Calculated properties

* gaseous Ni(CO)2(py), name: dicarbonyl(pyridine)nickel: PBE0-D3(BJ)//ωB97X-D3(BJ) (remark: not checked against measurements; the double hybrid and the other functionals disagree) vertical ionization energy 6.81 eV, adiabatic ionization energy 6.26 eV
* non-polar orthorhombic (Pbcn) HfO2 with Sc on 12.5% of the cation sites and compensating vacancies on 3.12% of the O sites, stress-free, one quasi-random Hf28Sc4O62 cell: r2SCAN+rVV10 volume per cation site 36.06 Å³
* amorphous In-Ga-Zn oxide (In:Ga:Zn = 4:2:3), Zn atom (bonded to 4 O at 1.92 to 1.99 Å), defect-free, quenched sample 4: r2SCAN with semicore states (remark: such values missed their lab check; a learned potential made the glass) quadrupole coupling C_Q of ⁶⁷Zn 29.4 MHz
* gaseous Ti(NH2)3(NMe2), name: triamido(dimethylamido)titanium: ωB97M-V//ωB97X-D3(BJ) (remark: not checked against measurements) vertical ionization energy 8.14 eV, adiabatic ionization energy 7.16 eV, adiabatic electron affinity 0.36 eV, anion vertical detachment energy 0.94 eV
* gaseous GaH2(NiPr2), name: (diisopropylamido)dihydridogallium: ωB97X-D3(BJ) Hirshfeld charge on the Ga atom 0.40 e, Hirshfeld charge on each lone H on the central Ga -0.13 e, Hirshfeld charge on the diisopropylamido ligand -0.14 e
* Mo3B2 (P4/mbm), Fuchs–Sondheimer p = 0, no grain-boundary scattering, averaged over orientations: PBEsol + a Boltzmann size-effect model (remark: not checked against measurements; its bulk resistivity comes from a calculation that missed its lab check) thin-film resistivity at 295 K (5 nm thick) 30.1 μΩ cm, thin-film resistivity at 295 K (10 nm thick) 25.4 μΩ cm, thin-film resistivity at 295 K (20 nm thick) 23.1 μΩ cm, thin-film resistivity at 295 K (50 nm thick) 21.8 μΩ cm
* gas-phase reaction RhCp(CO)(PH3) → RhCp(CO) + PH3: a collision-limit estimate on ωB97M-V//PBE0-D3(BJ) (remark: not checked against measurements; a ground state's spin is unsure) log10 of an upper bound on the high-pressure rate constant in s⁻¹ (200 °C) -2.8, log10 of an upper bound on the high-pressure rate constant in s⁻¹ (300 °C) 0.8, log10 of an upper bound on the high-pressure rate constant in s⁻¹ (400 °C) 3.4
* Ca5Au4 (P21/c), r2SCAN structure, axes c < a < b: LAK product ρλ of resistivity and mean free path (constant mean free path, from the conductivity's mean over directions) 25.8 ×10⁻¹⁶ Ω m²
* a single Cu adatom on one layer of pseudomorphic Pt on Ir(111): PBEsol (remark: not checked against measurements; the added element's arrangement is assumed) hopping diffusion barrier in the easiest direction 0.169 eV
* Mo3Al8 (C2/m), off-stoichiometric, +0.2 at.% Mo, cell angle beta = 101 deg: PBEsol + transition-state theory with r2SCAN vibrations (remark: the same calculation in r2SCAN missed its lab check on diffusion in compounds; a lower path may exist) Arrhenius activation energy at 300 °C of the net-transport (not tracer) diffusivity of Al (along a) 2.68 eV, log10 of the net-transport (not tracer) diffusivity of Al in cm²/s at 100 °C (along a) -37.9, log10 of the net-transport (not tracer) diffusivity of Al in cm²/s at 300 °C (along a) -25.2, log10 of the net-transport (not tracer) diffusivity of Al in cm²/s at 400 °C (along a) -21.7
* gas-phase reaction Cu(hfac)2 + H2 → CuH(hfac) + Hhfac, hfac: hexafluoroacetylacetonato: transition-state theory on r2SCAN-D4//PBE0-D3(BJ) (remark: not checked against measurements; the saddle lies below the separated products; oxidative addition wasn't searched) log10 of the rate per molecule in s⁻¹ under 100 Pa of the co-reactant (200 °C) -7.8, log10 of the rate per molecule in s⁻¹ under 100 Pa of the co-reactant (300 °C) -5.6, log10 of the rate per molecule in s⁻¹ under 100 Pa of the co-reactant (400 °C) -4.1
* [Ge(OH)6]²⁻ + HF ⇌ [GeF(OH)5]²⁻ + H2O in water: r2SCAN-D4/SMD//B3LYP-D4 with no outer waters (remark: not checked against measurements, and ωB97M-V/SMD's mean absolute error on binding constants is 8.1 log units) log10 of the equilibrium constant at 25 °C 11.8
* gallium-doped wurtzite Al0.67Sc0.33N (16.7% of cation sites), zero stress, single Al24Sc16Ga8N48 SQS, monodomain state: HSE06 (remark: not checked against measurements) elastic constant C11 309 GPa, elastic constant C12 148 GPa, elastic constant C13 131 GPa, elastic constant C33 217 GPa, elastic constant C44 98 GPa
* Ge(OH)3-NHGe(OH)3 + H2O2 reaction (aq, Ge–N cleavage, O–O retained, cluster model of oxidized Ge nitride surface), with 3 extra explicit water molecules and 1 M etchant, via an associative route other than the lowest route identified: ωB97M-V/C-PCM//B3LYP-D4 (remark: this method missed its lab check) Gibbs energy barrier at 25 °C (largest rise from the reactants or any minimum reached first) 61.3 kJ/mol
* zinc-blende InSb, Na-on-In substitution (Na_In), best-case growth conditions for incorporation, μ_Na = -0.89 eV and μ_In = -0.41 eV with the elemental standard states as zero: r2SCAN+rVV10 with HSE06 band edges (remark: an unsure finite-size correction; not checked against measurements) formation energy with Fermi level at valence band top (charge 0) 2.23 eV, formation energy with Fermi level at valence band top (charge -2) 2.48 eV
* zinc-blende ZnSe (F-43m), B on Zn's site, charge +1, no free-carrier scattering: HSE06 (partly with r2SCAN force constants) + T-matrix and Boltzmann transport (remark: the same calculation in r2SCAN missed its lab check on dopants that give free carriers; the defect's scattering is probably a little low) threshold defect concentration (lowering the lattice thermal conductivity at 300 K by 10%) 3.3e+19 cm⁻³, threshold defect concentration (lowering the lattice thermal conductivity at 300 K by 50%) 6.1e+20 cm⁻³